DFT results

With vdW-DF, we obtain for 9R Li (R-3m) a density of states within about 0.2 eV of the Fermi level of 0.490 states/eV per atom and a mean Fermi velocity of 7.748 10⁵ m/s.